formula  case  functional  imaginary frequency magnitude [cm-1]  q_Hirshfeld (first reactant fragment) [e]
the transition state of the gas-phase ligand exchange Ru(EtCp)(dmpd) + AlCl3 → Ru(EtCp)Cl + Al(dmpd)Cl2  singlet path, step 1 of 2; dmpd: 2,4-dimethylpentadienyl  ωB97X-D3(BJ)  128  0.41